Simulation summary

| compound | symmetry | system | theory | remark | result |
|---|---|---|---|---|---|
| A-type lanthanum oxide | - | point defect V_O, in its lowest form at each charge | hybrid DFT (HSE06) | not checked against measurements | relaxation volume (charge +2, Fermi level at the valence band top) 3.6 Å³; relaxation volume (charge +2, Fermi level at the conduction band bottom) 5.3 Å³; slope of the formation energy with tensile biaxial strain in the (001) plane (charge +2, Fermi level at the valence band top) 12 meV/%; slope of the formation energy with tensile strain under uniaxial stress along [100] (charge +2, Fermi level at the valence band top) 2 meV/% |
| Si dangling bond (back-bonded to two Ge and one Si) near the HfO2/SiO2/Si0.75Ge0.25(001) interface with Si0.75Ge0.25 strained to Si | - | 0.6 Å into the Si0.75Ge0.25 from interface 4, the lower (001) face of Si0.75Ge0.25 against SiO2, total charge 0, reaction: Si-H + HF → Si-F + H2 | HISS + transition-state theory with a kT/h prefactor | one path at one site in one model; the products have a lower arrangement; not checked against measurements | log10 of the zero-point-corrected reverse rate per second (at 125 °C) -13.2; log10 of the zero-point-corrected reverse rate per second (at 400 °C) -2.3 |
| adsorbate-free Cu(111) against model SiOCH (methylated a-SiO2, 2.8 Si-bound CH3 and 1.4 OH per square nanometre) | - | initial uptake of Si2Cl6 after the inhibitor butanethiol (100 Pa; a full layer wherever it stays), precursor at 10 Pa | transition-state theory on optB88-vdW//r²SCAN+rVV10 (no better than guessing on published processes) | r2SCAN+rVV10 missed its lab check on sticking probabilities; first steps on ideal surfaces, not a film's selectivity; one patch of a glass that a learned potential made; the slab may have a lower form; this approach missed its lab check on selectivity | log10 of the uptake rate on Cu(111) over that on SiOCH (250 °C) -13.3 |
| O vacancy holding one H in amorphous In-Zn oxide (In:Zn = 1:2) | - | charge +1, with H bonded to Zn at 1.76 Å, In at 1.92 Å, Zn at 1.94 Å, and 2.58 Å from the nearest O | DFT (r2SCAN) | a learned potential made the glass; this method's wavenumbers just missed their lab check | highest harmonic wavenumber of H 1296 cm-1; Bader charge of H -0.44 e |
| gas-phase dissociative ionization e⁻ + ZnMe(SiH3) → Zn(SiH3) + CH3⁺ + 2 e⁻ | - | - | r²SCAN-D4//ωB97X-D3(BJ) | not checked against measurements | thermochemical threshold energy at 0 K 12.97 eV |
| reaction MoO2(acac)2* → MoO(acac)2* + O* on Mo(110) precovered with 9.1 H per nm² | - | 1.75 nm² cell, acac: acetylacetonate | optB88-vdW//rev-vdW-DF2 | the same calculation in rev-vdW-DF2 missed its lab check on clean surfaces' barriers; the barrier may be too high, as the path starts above the reactants' lowest state; only an estimate, as no saddle converged; it binds differently on the clean surface | energy of the transition state less that on the clean surface, both relative to the gas 0.81 eV |
| bond breaking in a free GeI molecule to give neutral Ge and I atoms | - | - | PBE0-D3(BJ)//ωB97X-D3(BJ) | not checked against measurements; an atom's spin-orbit lowering may be too small | bond dissociation energy at 0 K 2.98 eV |
| WOCl4* + Zn* → WOCl3* + ZnCl* on W(110) | - | - | harmonic transition-state theory on RPBE//rev-vdW-DF2 | only an estimate, as no saddle converged | log10 of the forward rate constant in s⁻¹ (200 °C, per site at unit coverages) 13.0; log10 of the forward rate constant in s⁻¹ (300 °C, per site at unit coverages) 13.1; log10 of the forward rate constant in s⁻¹ (400 °C, per site at unit coverages) 13.1; log10 of the backward rate constant in s⁻¹ (300 °C, per site at unit coverages) 4.1 |
| one Mg atom on free-standing monolayer 1T-TiS2 with two S vacancies, one in each face and as close as they can be | - | where it lands | r²SCAN+rVV10 | the spin state depends on the k-mesh | Hirshfeld moment of Mg 0.04 μB; net spin moment 5.98 μB |
| β-silicon nitride | P63/m | point defect B_i, charge +1, no free-carrier scattering, 1e20 defects/cm³, averaged over directions | HSE06 (partly with r²SCAN force constants) + T-matrix and Boltzmann transport | the same calculation in r2SCAN missed its lab check on dopants that give free carriers; the defect's scattering is probably a little low; this method makes the pure crystal's conductivity far too high | lattice thermal conductivity at 300 K (with only the defect's force-constant change, as if it had no mass) 108 W/(m K) |
| gas-phase dissociation Ti(SiH3)4⁺ (rearranged) → Ti(SiH3)3⁺ (rearranged) + SiH3 | - | - | ωB97M-V//ωB97X-D3(BJ) | not checked against measurements; unsure, as CCSD(T) disagrees | dissociation energy at 0 K 2.10 eV |
| bare α-Al2O3(0001) | - | N atom (in C8H24N4Ta; bonded to 2 C and Ta, and to Al of the surface; one of 2 alike) of reacted Ta(NMe2)5 (split into C8H24N4Ta (on Al and O) and C2H6N (on Al)), coverage 0.73 per nm² | r²SCAN ΔSCF on r²SCAN+rVV10 geometries | not checked against measurements; other products may be lower | core-level N 1s binding-energy shift (relative to N bonded to 2 C and Ta in gaseous Ta(NMe2)5, the mean over its unlike such atoms) 1.45 eV; initial-state part of the N 1s shift (relative to N bonded to 2 C and Ta in gaseous Ta(NMe2)5, the mean over its unlike such atoms) 2.06 eV; final-state (screening) part of the N 1s shift (relative to N bonded to 2 C and Ta in gaseous Ta(NMe2)5, the mean over its unlike such atoms) -0.61 eV |
| gas-phase reaction Zn(tBu)2 → ZnH(tBu) + Me2C=CH2 | - | - | transition-state theory on r²SCAN-D4//PBE0-D3(BJ) | not checked against measurements | log10 of the high-pressure rate constant in s⁻¹ (200 °C) -5.2; log10 of the high-pressure rate constant in s⁻¹ (300 °C) -1.9; log10 of the high-pressure rate constant in s⁻¹ (400 °C) 0.5 |
| HfCp(NMe2)3 adsorbed on bare monoclinic HfO2(-111) | - | coverage 0.76 per nm², intact | r²SCAN+rVV10 | - | shortest bond from adsorbate C to surface Hf 2.79 Å; shortest bond from adsorbate Hf to surface O 2.16 Å; shortest bond from adsorbate N to surface Hf 2.29 Å; shortest bond from adsorbate H to surface Hf 2.29 Å; largest change in Hf-N bond length on adsorption 0.293 Å; largest change in Hf-C bond length on adsorption 0.065 Å |
| isolated neutral Ba–Ta atom pair | - | lowest electronic state found, relative to the separate atoms | scalar-relativistic Hartree-Fock | not checked against measurements | interaction energy (0.4 Å apart) 8608.4 eV; interaction energy (0.45 Å apart) 5949.8 eV; interaction energy (0.5 Å apart) 4258.9 eV; interaction energy (0.6 Å apart) 2341.3 eV; interaction energy (0.7 Å apart) 1347.4 eV; interaction energy (0.8 Å apart) 806.6 eV |
| orthorhombic disilicon dinitride oxide | Cmc21 | point defect V_Si, charge -1, spin 1/2, about C1 symmetry, nucleus: O with 2 Si at 1.62 to 1.63 Å, 2.64 Å from the atom with the most spin | hybrid DFT (HSE06) | this charge is never the stable one | net p spin on the atom (in its PAW sphere) 0.029 electrons |
| clean (111) surface of copper | - | O atom (bonded to O, and to 2 Cu of the surface; one of 2 alike) of intact adsorbed O3, coverage 1.14 per nm² | r²SCAN on r²SCAN+rVV10 geometries | at best metastable, as a reacted form is lower | Bader charge of O (ground state) -0.56 e; Bader charge of O (with the core hole, counting its charge) -0.39 e; adsorbate's gain of Bader electrons with the core hole (which overstates the charge transfer) 0.71 |
| adsorbed Au cluster of size n = 6 on Ag(111) | - | lowest form found, unreacted with the surface | RPBE | the same calculation in r2SCAN+rVV10 missed its lab check; a larger cell may hold a lower, longer shape | binding energy per atom against isolated adatoms (positive if bound) 0.11 eV; energy to detach one atom as an isolated adatom 0.23 eV; energy per atom relative to the bulk metal 0.22 eV; binding energy per atom against free atoms (positive if bound) 2.24 eV; energy to split into adsorbed clusters of 4 and 2 atoms 0.43 eV; energy to split into adsorbed clusters of 3 and 3 atoms 0.24 eV |
| (110)-oriented TiO2/GeO2 superlattice in the rutile structure | - | 2 and 1 cation planes in turn, stress-free, space group Cmmm, the ideal rutile cell's axes a ≤ b | PBEsol on r²SCAN+rVV10 geometries | this method missed its lab check | optical permittivity along a 6.23; optical permittivity along b 6.23; optical permittivity along c 7.49 |
| amorphous mixed oxide of indium, gallium and zinc in the atomic proportions 10:1:1 | - | In atom (bonded to 6 O at 2.12 to 2.21 Å), defect-free, quenched sample 3 | DFT (r2SCAN) | such values missed their lab check, which had only other elements; a learned potential made the glass | quadrupole coupling C_Q of ¹¹⁵In 72 MHz; field-gradient asymmetry η 0.74 |
| Al adatom on Al/Y-terminated D019 Al3Y(10-10) | - | ideal cut, lowest-energy termination | DFT (r2SCAN) | not checked against measurements | Vineyard attempt frequency (across [001]) 21 THz; magnitude of the saddle's imaginary frequency (across [001]) 2.5 THz |
| reaction Ru(CH2CHCHCH2)(PhEt)* → Ru(cyclo[C(CHCH3)CHCHCHCHCH])(CH2CHCHCH2)* + H* on Ru(10-11) | - | PhEt: ethylbenzene | rev-vdW-DF2 | the barrier may be far too high, as the path may not begin at the reactant's lowest pose | C-H distance in the transition state (breaking bond) 1.56 Å; magnitude of the transition state's imaginary frequency (rigid slab) 801 cm-1; net Bader charge on the adsorbate in the transition state -0.75 e; zero-point correction to the forward barrier -0.15 eV |
| hexagonal gallium nitride | P63mc | wurtzite structure, under a constant hydrostatic pressure of 4 GPa, in tension along [2-1-10], other stresses relaxed, stress and strain counted from the hydrostatic state | DFT (r2SCAN) | - | transverse strain (along [0001], at 1% tensile strain) -0.2 %; transverse strain (along [0001], at 2.5% tensile strain) -0.5 %; transverse strain (along [0001], at 5% tensile strain) -0.9 %; transverse strain (along [0001], at 7.5% tensile strain) -1.4 %; transverse strain (along [0001], at 10% tensile strain) -1.9 %; transverse strain (along [0001], at 12.5% tensile strain) -2.3 % |
| Si0.5Ge0.5(100)-2×1 with 1 ML of H (one on every dimer atom) | - | C atom (in C4F6; bonded to 2 C and F; one of 2 alike) of reacted hexafluorobutadiene (inserted into a surface Ge-Si bond), coverage 0.82 per nm² | PBEsol ΔSCF on r²SCAN+rVV10 geometries | not checked against measurements; one random arrangement of the alloy; other products may be lower; less sure, as electrons probably drifted into a level that the hole pulls down | core-level C 1s binding-energy shift (relative to C bonded to 2 C and F in gaseous C4F6) -2.28 eV |